Computed values

In3Al4P7 (R3m), on the lattice of In3Al4As7 | HSE12s+SOC | calculated band gap: 1.8 eV